DFT results

[r2SCAN meta-GGA] MoFeB2 (molybdenum iron boride) (Amm2): magnetization = 0.74 T, P(EF) = -19 %
[r2SCAN meta-GGA] intermetallic Ba2Ag3Ga4Sn (P-4m2): 4p orbital population per Ga atom (occupied states) = 2.5, gallium 4p band centre (filled states only, Fermi level at zero) = -2.40 eV, 5s orbital population per Sn atom (occupied states) = 1.3, tin 5s band centre (filled states only, Fermi level at zero) = -7.54 eV, 5p orbital population per Sn atom (occupied states) = 2.8, tin 5p band centre (filled states only, Fermi level at zero) = -3.23 eV
[HSE06 hybrid DFT] RbAg2AuS2 (C2/m): calculated minimum vertical gap between the valence and conduction bands = 2.97 eV, calculated fundamental gap including spin–orbit effects = 2.28 eV, calculated direct gap Eg,dir with spin-orbit coupling included = 2.86 eV
[r2SCAN meta-GGA] CaSc2HfS6 (calcium scandium hafnium sulfide) (R3): 3d orbital population per Sc atom (occupied states) = 1.6, 5d orbital population per Hf atom (occupied states) = 2.5, 3p orbital population per S atom (occupied states) = 4.9, occupied S 3p band center relative to the valence band maximum = -2.01 eV
[r²SCAN+rVV10] Ga2PaBr6 (gallium protactinium bromide) (R-3): formation energy per atom = -1.1 eV atom⁻¹
[r²SCAN + spin-orbit coupling] Ba2Ti3S8 (barium titanium sulfide) (C2/m): valence-band spin splitting Δv = 0.00 meV, linear spin-splitting coefficient for holes = 0.00 eV Å, SOC-induced conduction-band spin splitting = 0.00 meV, coefficient α of the linear-in-k spin splitting in the conduction band = 0.00 eV Å
[r2SCAN meta-GGA] intermetallic Ti2IrAl3 (P63/mmc): width of the photon-energy range with hyperbolic dispersion = 0.00 eV, mean imaginary dielectric constant ε₂ due to interband transitions at wavelengths of 800 to 2500 nm = 37
[r2SCAN meta-GGA] intermetallic Ba2Ga2Al3 (C2/m): ωp = 3.10 eV, Fermi-surface rms average of vF = 5.10 ×10⁵ m/s, ρ0λ product = 27.4 ×10⁻¹⁶ Ω m², minimum unscreened plasma frequency = 1.97 eV, ħω_p (max) = 3.83 eV, resistivity × MFP along the best axis = 18.9 ×10⁻¹⁶ Ω m²